Simulation summary

ωB97M-V/C-PCM//B3LYP-D4 run on Si-N cleavage reaction in the SiN_x wet etch by aqueous H3PO4 (model cluster SiF3-N(SiH3)2), no further explicit waters, etchant at 1 mol/L, associative path (remark: this method missed its lab check; ωB97M-V's Si-N barriers are far below those from measured etch rates) finished: ΔG‡ at 25 °C (maximum rise in G from the reactants or any prior minimum) = 44.0 kJ/mol, per-bond log10 TST rate (rate in s⁻¹) for 1 M etchant at T = 25 °C = 5.1
scalar-relativistic r2SCAN run on Lu + Lu system (two neutral atoms in free space), lowest-energy state found, separate α and β spatial orbitals finished: mean-square total spin ⟨S²⟩ at a distance of 2.6 Å = 2.73
HSE06 on r2SCAN geometries run on amorphous In-Ga-Zn oxide (In:Ga:Zn = 2:3:1), O atom (bonded to 1 In, 1 Ga and 2 Zn at 1.85 to 2.30 Å), defect-free, quenched sample 5 (remark: such values missed their lab check; a learned potential made the glass) finished: ¹⁷O QCC (C_Q) = 3.36 MHz
harmonic transition-state theory on RPBE//rev-vdW-DF2 run on *HCN → *CH + *N on Ir(111) predosed with nitrogen to 3.9 atoms nm⁻², simulation cell of 1.03 nm² in the surface plane (remark: the barrier may be too high, as the path starts above the reactants' lowest state; the layer rearranges into a higher form than its reference, and a lower one may exist) finished: lg(k_fwd/s⁻¹) at 200 °C = -3.7, lg(k_fwd/s⁻¹) at 300 °C = -1.0, lg(k_fwd/s⁻¹) at 400 °C = 0.8, log10(k_rev/s⁻¹) at 300 °C, per site at unit coverages = -0.9
DFT (PBEsol) run on isolated Nb adatom on a 1T-HfS2 monolayer (remark: the same calculation in r2SCAN+rVV10 missed its lab check on barriers) finished: hopping diffusion barrier E_hop along the lowest-barrier direction = 1.407 eV
HSE06 hybrid DFT run on N vacancy plus H close to the interface between Al2O3 and the (0001) face of GaN, 1.5 Å deep in GaN, interface 1, Ga-face (0001) GaN/Al2O3 (remark: one site in one model; the defect moves or rebonds away from this site; includes a wider rearrangement of the stack; its depth differs with its charge; not checked against measurements) finished: energy gain on capture of a neutral H atom from vacuum (Fermi level at the GaN conduction-band minimum, positive if exothermic) = 1.84 eV
r2SCAN+rVV10 run on α-cristobalite SiO2(101) with 4.9 single silanols per nm², band of the O-H stretch of OH bonded to Mg and Si (one mode per cell) at the reacting site after the step Mg-O-H* + HfCl4 → Mg-O-HfCl3* + HCl (earlier: MgCp2 binds at O-H and loses Cp as CpH, then H2O replaces the grafted group's Cp with OH, releasing CpH), 1.6 nm² cell (remark: such values missed their lab check in r2SCAN+rVV10; the product may have lower forms) finished: harm. freq. = 3740 cm^-1, 0→1 transition wavenumber (Morse oscillator estimate) = 3547 cm^-1, harmonic wavenumber after deuteration (H → D) = 2725 cm^-1
DD-PBE0 on HSE06 geometries run on rutile tin dioxide, technetium replacing tin, charge 0, spin 3/2, about D2h symmetry, nucleus: Tc with 6 O at 2.02 to 2.03 Å, part of the defect and with the most spin finished: local spin population from Voronoi analysis = 2.446 electrons
r2SCAN+rVV10 run on H-terminated Ge(001)-(2×1) except at the reaction site, reaction Ga(CH3)2* + H* → GaCH3* + CH4(g) (elimination from an adsorbed fragment; the group's CH3 leaves with the other site's H) at the two atoms of one dimer (Ge-Ga(CH3)2 and Ge-H), 2.56 nm² slab cell finished: ZPVE correction to the activation barrier = -0.04 eV, ΔE_ZPE of the reaction, with the products at infinite separation = 0.05 eV
r2SCAN+rVV10 run on H-covered Ge(001)-2×1, reaction H* + H* → H2(g) (recombinative desorption) at neighbouring atoms of two dimers in one row (Ge-H and Si-H), 2.56 nm² cell (remark: not checked against measurements) finished: reaction energy to the separated products = 1.98 eV, surface reaction energy excluding product desorption = 1.93 eV, energy of desorption of the gaseous product = 0.05 eV
r2SCAN-D4//ωB97X-D3(BJ) run on the gas-phase dissociative electron attachment e⁻ + RhCp(vtms)(CO) → RhCp(CO)⁻ + SiMe3(vinyl), vtms: vinyltrimethylsilane (remark: not checked against measurements) finished: thermochemical reaction threshold ΔE(0 K) = 0.58 eV
r2SCAN molecular dynamics run on hydroxylated monoclinic HfO2(001), with 7.6 bridging OH per nm², then modified (OH replaced by Cl: 0.9 per nm²), recoil ejection of Cl from the surface, PKA: outermost Cl with 2 Cl–Hf bonds to the surface, direction: outward normal, cell: 1.06 nm², temperature: 0 K (remark: not checked against measurements; it probably comes clear as an ion, and the cost of making it neutral is counted) finished: threshold energy for recoil ejection = 6.46 eV, Eth(recoil)/E_removal(frozen atoms) = 1.21
r2SCAN meta-GGA run on α-gallium oxide, zinc replacing gallium, charge state +1, 2 unpaired electrons finished: Zn displacement from the ideal lattice site = 0.03 Å
rev-vdW-DF2 run on cyclo[CH(O)CH2CH2CHCHCH2CH2CH]_ad + O_ad → cyclo[C(O)CH2CH2CHCHCH2CH2CH]_ad + OH_ad on the (111) surface of Pt (remark: this method missed its lab check) finished: Ea relative to separately adsorbed reactants = 1.49 eV
a collision-limit estimate on ωB97M(2)//PBE0-D3(BJ) run on gas-phase reaction [YMe3]2 → 2 YMe3 (remark: not checked against measurements) finished: log10 of an upper bound on the high-pressure rate constant in s⁻¹ at 200 °C = -5.2, log10 of an upper bound on the high-pressure rate constant in s⁻¹ at 300 °C = -0.8, log10 of an upper bound on the high-pressure rate constant in s⁻¹ at 400 °C = 2.2
r2SCAN on r2SCAN+rVV10 geometries run on La2O3(0001) (hexagonal, hydroxylated, 10.0 OH/nm²), surface O atom (bonded to H and 3 La, and to Hf of the adsorbate; donating an H bond to N; 0.2 Å below the adsorbate-free surface's top heavy atom) beside the adsorbed product of the step O-Hf(NEtMe)3* + H2O → O-Hf(NEtMe)2(OH)* + HNEtMe (earlier: Hf(NEtMe)4 binds at O-H and loses NEtMe as HNEtMe), surface concentration Γ = 0.83 nm⁻² (remark: one of several forms of this termination; the surface is metastable, as it has a lower form; the product may have lower forms) finished: O Bader charge (ground state) = -1.39 e
TASK run on an O vacancy with added 2 H near the interface of amorphous La2O3 on amorphous HfO2, 0.5 Å into the amorphous HfO2 from interface 1 (remark: one site in one model; includes a wider rearrangement of the stack; the same calculation in HSE06 missed its lab check) finished: E(+2/0) − EV, with EV of amorphous La2O3 = 2.43 eV
DD-PBE0 on HSE06 geometries run on alpha-Al2O3 (R-3c), Nb on Al's site, charge 0, spin 1, about C3 symmetry, nucleus: Al with 6 O at 1.84 to 1.98 Å, 3.57 Å from the atom with the most spin, mean of 3 alike (remark: the sign means little, as η is near 1) finished: ²⁷Al quadrupolar coupling constant = 2.43 MHz
HSE06 hybrid DFT run on wurtzite gallium nitride, boron-magnesium pair (B_Ga–Mg_Ga), charge 0, spin 1/2, about C1 symmetry, nucleus: Ga with 4 N at 1.92 to 1.94 Å, 1.94 Å from the atom with the most spin finished: ⁶⁹Ga quadrupole coupling constant = 12.6 MHz, EFG asymmetry parameter η = 0.19, local spin population from Voronoi analysis = -0.003 electrons, Ns↑ − Ns↓ in the atom's PAW sphere = -0.005 electrons, p-orbital spin population in the atom's PAW sphere = -0.010 electrons, d-orbital spin population in the atom's PAW sphere = 0.010 electrons
rev-vdW-DF2 run on Ru(acac)3 adsorbed on Al-terminated RuAl(100) precovered with 11.2 H per nm², 1.61 nm² cell, acac: acetylacetonate finished: shortest O-Al distance (adsorbate O, surface Al) = 1.75 Å, maximum Ru–C bond distance in the adsorbate = 2.35 Å, maximum C-C bond length within the adsorbate = 1.52 Å, maximum C–O bond distance in the adsorbate = 1.40 Å, maximum Ru–O bond distance in the adsorbate = 2.20 Å
r2SCAN meta-GGA run on 4H-silicon carbide, boron-carbon pair (B_Si–C_Si), 4H polytype, charge 0, C1 symmetry, local vibrational mode: the 5th highest of 5 found about its light atoms, mainly a stretch of C-C, in a phonon gap (remark: its lab check passed, but had no case like this; further local modes may be missing) finished: harm. freq. = 667 cm^-1, harmonic LVM frequency (defect carbon as ¹³C instead of ¹²C) = 665 cm^-1, harmonic LVM frequency ω with ¹³C instead of ¹²C at one neighbour 1.69 Å from the defect C atom = 654 cm^-1
DD-RSH-CAM run on ordered Ga0.875Al0.125As (F-43m), potassium replacing aluminum, atomically ordered alloy (remark: may be too deep; a charge may not be stable) finished: zero-phonon line for electron capture in charge state -1 = 0.83 eV, relaxation energy E_rel (electron capture, initial charge -1) = 0.41 eV, mean phonon energy Eph for capture of an electron by the -1 charge state = 14 meV, lower bound on the Huang–Rhys factor S for electron capture in charge state -1 = 28.7, classical barrier for nonradiative electron capture in the -1 charge state = 0.11 eV, peak photon energy emitted if electron capture by the -1 charge state is radiative = 0.42 eV
ωB97M-V//ωB97X-D3(BJ) run on gas-phase silylation reaction Ti(CH3)Cl3 + Si2Cl6 → Ti(SiCl3)(CH3)Cl2 + SiCl4 (remark: not checked against measurements) finished: ΔrH(298 K) = 76.4 kJ/mol, Gibbs free energy change for the reaction at 100 °C and 1 bar = 72.5 kJ/mol, Gibbs free energy change for the reaction at 200 °C and 1 bar = 72.0 kJ/mol, Gibbs free energy change for the reaction at 300 °C and 1 bar = 71.5 kJ/mol, Gibbs free energy change for the reaction at 400 °C and 1 bar = 71.2 kJ/mol
RPBE at r2SCAN's lattice run on zinc-blende GaSb (F-43m), Si on Sb's site next to Te on Sb's site, charge 0, Cs symmetry finished: average Si–Ga bond length (4 bonds of the defect Si, 64-site supercell, single k-point) = 2.423 Å